otherwise H-saturated Si(110) surface, band of the bend of GeH bonded to two Ge (one mode per cell) at the reacting site after the step GeH3* → GeH* + H2(g) (at two bonded surface atoms (Ge-GeH3 and Ge-H)), 1.3 nm² per periodic cell by PBEsol (remark: not checked against measurements; the product may have lower forms) -> IR band intensity per simulation cell (electric field along the surface normal) 2.1 km/mol
(101) surface of α-cristobalite SiO₂ with 4.9 Q³ silanols/nm², band of the O-H stretch of weakly hydrogen-bonded OH bonded to Si (the lower in wavenumber of 2 such; one mode per cell) at the reacting site before the step Hf-O-H* + ZrCl4 → Hf-O-ZrCl3* + HCl (earlier: HfCl4 binds at O-H and loses Cl as HCl, then H2O replaces the grafted group's Cl with OH, releasing HCl (three times)), 1.6 nm² per periodic cell by rev-vdW-DF2 (remark: not checked against measurements) -> IR band intensity per simulation cell (electric field along the surface normal) 15 km/mol